Simulation summary

ordered Zr₀.₇₅Ti₀.₂₅O₂ [No. 121] / PET-OMAD-S (machine-learned potential) / mixing energy relative to ZrO₂ and TiO₂ in the P42/nmc structure: -24.99 meV atom⁻¹
ZrTi3O8 [I-42m] / DFT-PBE (remark: doubtful: it includes the strain energy of another functional's geometry) / mixing energy relative to ZrO₂ and TiO₂ in the P42/nmc structure: -8.516 meV atom⁻¹
ordered Zr₀.₅Ti₀.₅O₂ [No. 88] / MS2 (remark: doubtful: it includes the strain energy of another functional's geometry) / mixing energy relative to ZrO₂ and TiO₂ in the P42/nmc structure: -45.40 meV atom⁻¹